Calculated properties

Within r2SCAN, RuCuZnGa (F-43m) is found to have an average volume per atom of 13 Å³/atom.
MnCu6Zn2 (C2/m) was studied in r2SCAN, where its average volume per atom equals 12 Å³/atom.
TiBe3 (R-3m) was studied in r2SCAN, where its average volume per atom equals 10 Å³/atom.
Within r2SCAN, Cm2O3 (P-3m1) is found to have an average volume per atom of 15 Å³/atom.